r2SCAN+rVV10 gives Zr2NbTe4 in C2/m a Fermi-level DOS projected onto Zr 4d orbitals (per eV per Zr atom) of 0.83, a Fermi-level DOS projected onto Nb 4d orbitals (per eV per Nb atom) of 0.42, a Fermi-level DOS projected onto Te 5s orbitals (per eV per Te atom) of 0.004 and a Fermi-level DOS projected onto Te 5p orbitals (per eV per Te atom) of 0.11.